DFT results

glassy phosphosilicate network of composition Si32P4O74 with 0.125 P atoms per Si, reaction P=O + H2O → P(OH)-OH of one molecule with one P=O bond, for a typical P=O bond of 1.45 Å, d(P–O) = 1.45, 1.57, 1.57, 1.58 Å at the attacked P, doubly bonded O coordinated to 1 P / PBE0-D3(BJ) on r2SCAN+rVV10 geometries (remark: the glass is a bond-switching model) / calculated E_LUMO − E_HOMO at Γ for the starting cell without the molecule 7.93 eV / calculated supercell band gap at Γ with the unreacted molecule nearby 7.24 eV / calculated band gap Eg at Γ for the transition structure 7.16 eV / calculated Γ-point band gap of the product supercell 7.86 eV
a-SiCN:H (21 at.% H, Si46N32C26H28), reaction Si-C + NH3 → Si-NH2 + H-C of one molecule with one Si-C bond, attack at the Si of one SiN2C2 unit, 1.9 Å bond taken as typical, leaving C attached to 2 H and 2 Si at 107°, 110° and 112° to this bond / PBE0-D3(BJ) on r2SCAN+rVV10 geometries (remark: the glass is a bond-switching model; this glass's gap and easiest reactions may be those of defects) / calculated E_LUMO − E_HOMO at Γ for the starting cell without the molecule 3.19 eV / calculated supercell band gap at Γ with the unreacted molecule nearby 2.97 eV / calculated Γ-point band gap of the product supercell 3.34 eV